Simulation summary

We ran PBEsol on B transport along the (10-11)/[1-210] symmetric tilt grain boundary in hexagonal close-packed Ru (remark: the same calculation in r2SCAN missed its lab check) and found that its B_i migration barrier, [1-210] direction is 1.19 eV and its B_i migration barrier, [10-1-2] direction is 2.18 eV.